Calculated properties

formula  space group  theory  result
AgCuF6  P312  HSE06  cell volume per atom 12 Å3/atom
AlB  R-3m  r2SCAN+rVV10  bulk resistivity × MFP, basal plane 7.571 10⁻¹⁶ Ω m²; product of resistivity and electron mean free path along the c direction 7.978 10⁻¹⁶ Ω m²
Al6AsP3Sb2  P1  PBEsol  effective mass of electrons 0.32 m0
Ir2ZnGa  Fm-3m  PBEsol  λep 0.120; electronic MFP λe (T = 300 K) 37.66 nm